Compound & Functional & Remark & Result \\
\hline
I-4 InPS4(100) on C2/m Al2O3(100) & r2SCAN+rVV10 with HSE06 band edges & - & valence-band offset (InPS$_4$ minus Al$_2$O$_3$) 0.294 eV; conduction-band offset (InPS$_4$ minus Al$_2$O$_3$) -2.88 eV \\
a-SiO$_2$/(Sm,Bi)O$_x$/a-HfO$_2$ (Sm:Bi = 75:25 in the interlayer) & r²SCAN & a learned potential made the glass & ΔVt -0.619 V; added thickness 2.89 angstrom; formation energy per cation from the crystalline oxide -0.299 eV \\
P6$_3$/mmc Tb(10$\bar{1}$0)/I4/mmm Ba$_2$ZrO$_4$(001) interface & r2SCAN+rVV10 with HSE06 band edges & this method failed a lab check: a barrier's change between two metals on one substrate; 4f levels left out & Schottky barrier Φ$_n$ 0.261 eV; Schottky barrier Φ$_p$ 4.35 eV \\
R3m MoS$_2$(0001) grown on Fd$\bar{3}$m Ge(111) & r2SCAN+rVV10 with HSE06 band edges & - & valence-band offset (MoS$_2$ minus Ge) -0.442 eV; conduction-band offset (MoS$_2$ minus Ge) 0.298 eV \\
H in Al at 550 K & r²SCAN & - & free energy of solute segregation to grain boundaries -0.230 eV; ΔE$_{seg}$ (deepest site) -0.359 eV; solute-induced volume change ΔV per solute atom 4.23 Å³ \\
I4/mmm WSi$_2$(101)/R$\bar{3}$m PtCoO$_2$(01$\bar{1}$2) interface & r2SCAN+rVV10 & - & work of separation per unit area 2.39 J/m^2; smallest cross-interface atomic separation 1.71 angstrom; contact potential across the interface 0.0645 eV \\
β-Ga$_2$O$_3$/β-Al$_x$In$_{1-x}$GaO$_3$ (x = 0.75) heterostructure, coherently strained to ($\bar{2}$01)-oriented β-Al$_{0.75}$In$_{0.5}$Ga$_{0.75}$O$_3$ & a dielectric-dependent hybrid+SOC & - & conduction-band offset (β-Al$_{0.75}$In$_{0.25}$GaO$_3$ minus β-Ga$_2$O$_3$) 0.548 eV; theoretical band gap E$_g$ of β-Ga$_2$O$_3$ 4.78 eV; theoretical band gap E$_g$ of β-Al$_{0.75}$In$_{0.25}$GaO$_3$ 5.30 eV \\
P6$_3$mc AlN(11$\bar{2}$0) grown on F$\bar{4}$3m ZnS(110) & r2SCAN+rVV10 with HSE06 band edges & - & valence-band offset (AlN minus ZnS) -0.700 eV; conduction-band offset (AlN minus ZnS) 1.54 eV \\